With HSE06, we obtain for a (11-20)-oriented surface of CaNiSi2 (calcium nickel silicide) [#194] (3.8 Å film) (remark: doubtful: it includes the strain energy of another functional's geometry) a surface formation energy of 1.2 J m⁻².